Simulation summary

Cr-Ru compound CrRu$_{2}$ (Pnma, #62), (010) surface, 8.0-Å-thick slab
functional: N12
density of states within about 0.2 eV of the Fermi level: 1.136 states/eV per atom

Au-Ag compound Au$_{2}$Ag (I4/mmm, #139), (001) surface, 6.1-Å-thick slab
functional: r2SCAN+SOC
density of states within about 0.2 eV of the Fermi level: 0.302 states/eV per atom

Ba-Ca compound Ba$_{5}$Ca (Amm2, #38)
functional: DFT-PBEsol
density of states within about 0.2 eV of the Fermi level: 1.421 states/eV per atom

orthorhombic CoSe$_{2}$, (010) surface, 17.2-Å-thick slab
functional: BEEF-vdW
density of states within about 0.2 eV of the Fermi level: 0.623 states/eV per atom

TaNi5 (Cmmm), (100) surface, 3.6 Å film
functional: DFT-PBEsol
density of states within about 0.2 eV of the Fermi level: 1.098 states/eV per atom

Ta-Mo compound TaMo$_{7}$ (R$\bar{3}$m, #166)
functional: DFT-PBEsol
density of states within about 0.2 eV of the Fermi level: 0.468 states/eV per atom
shear modulus (Hill average): 126.5 GPa
Young's modulus (Hill average): 328.7 GPa
elastic constant C11: 433.5 GPa
elastic constant C12: 183.6 GPa
elastic constant C13: 200.3 GPa

Pt-Ag compound PtAg$_{3}$ (R$\bar{3}$m, #166)
functional: DFT-r2SCAN
density of states within about 0.2 eV of the Fermi level: 0.322 states/eV per atom
mean Fermi velocity: 10.21 10⁵ m/s

Co-Ni compound Co$_{2}$Ni$_{7}$ (P$\bar{3}$1m, #162), (11$\bar{2}$0) surface, 8.5-Å-thick slab
functional: DFT-HSE06
remark: doubtful: the run may have ended in a false, metastable or unconverged electronic or spin state
density of states within about 0.2 eV of the Fermi level: 0.168 states/eV per atom
spin polarisation near the Fermi level: 16.22 %
largest spin moment on one atom: 2.107 μB

Ca3Y (P4/nmm), (001) surface, 21.5 Å film
functional: DFT-r2SCAN
density of states within about 0.2 eV of the Fermi level: 1.244 states/eV per atom

Nb4V2C3 (P31m)
functional: DFT-r2SCAN
density of states within about 0.2 eV of the Fermi level: 0.406 states/eV per atom

Mg-Sc-Zn compound Mg$_{2}$ScZn (I4/mmm, #139), (100) surface, 4.5-Å-thick slab
functional: SOGGA
density of states within about 0.2 eV of the Fermi level: 0.675 states/eV per atom

tungsten aluminum oxide WAlO$_{4}$ (P2$_{1}$/c, #14), (001) surface, 10.0-Å-thick slab
functional: DFT (LDA)
density of states within about 0.2 eV of the Fermi level: 0.445 states/eV per atom

Ti-Ir-Ga compound Ti$_{5}$IrGa$_{2}$ (I4/mmm, #139), (100) surface, 11.3-Å-thick slab
functional: DFT-HSE06
density of states within about 0.2 eV of the Fermi level: 0.658 states/eV per atom

La-Ir-Ni compound La$_{2}$Ir$_{2}$Ni (Immm, #71), (100) surface, 8.5-Å-thick slab
functional: DFT-PBEsol
density of states within about 0.2 eV of the Fermi level: 0.973 states/eV per atom

Zr2FeIn, (110) film, about 9 Å thick (on the ordered crystal's own axes), with Al for the outermost In
functional: DFT-HSE06
density of states within about 0.2 eV of the Fermi level: 0.434 states/eV per atom

Co-Ni compound CoNi$_{4}$ (I4/m, #87), (110) surface, 7.8-Å-thick slab
functional: HISS
remark: doubtful: the cells may be in different spin or electronic states, so their differences needn't come from the stated change
density of states within about 0.2 eV of the Fermi level: 0.200 states/eV per atom
spin polarisation near the Fermi level: 25.29 %
largest spin moment on one atom: 2.291 μB

samarium bismuth oxide Sm$_{2}$BiO$_{2}$ (I4/mmm, #139)
functional: DFT-HSE06
density of states within about 0.2 eV of the Fermi level: 0.163 states/eV per atom
spin polarisation near the Fermi level: 29.78 %
largest spin moment on one atom: 4.891 μB

Nb-In compound Nb$_{2}$In$_{5}$ (P4/mbm, #127), (100) surface, 10.0-Å-thick slab
functional: r2SCAN+D3(BJ)
density of states within about 0.2 eV of the Fermi level: 0.794 states/eV per atom

hafnium tantalum telluride Hf$_{2}$TaTe$_{6}$ (C2/m, #12)
functional: BEEF-vdW
density of states within about 0.2 eV of the Fermi level: 0.449 states/eV per atom

Ni7Ge2Si (I4/mmm)
functional: N12
density of states within about 0.2 eV of the Fermi level: 0.435 states/eV per atom

Mn-Fe-Co compound Mn$_{2}$Fe$_{2}$Co (Fmmm, #69), (010) surface, 7.9-Å-thick slab
functional: DFT-r2SCAN
density of states within about 0.2 eV of the Fermi level: 0.745 states/eV per atom
spin polarisation near the Fermi level: -58.62 %
largest spin moment on one atom: 4.079 μB

C3 Ge1 Si4 (Pmn2$_{1}$, #31), (010) surface, 11.5-Å-thick slab
functional: DFT-r2SCAN
density of states within about 0.2 eV of the Fermi level: 0.223 states/eV per atom

BaYZn2Ge2, (11-20) film, about 8 Å thick (on the ordered crystal's own axes), with Li for the outermost Zn
functional: DFT-r2SCAN
density of states within about 0.2 eV of the Fermi level: 0.238 states/eV per atom

ordered TaW0.5Mo0.5P2 (#187)
functional: mBEEF
density of states within about 0.2 eV of the Fermi level: 0.447 states/eV per atom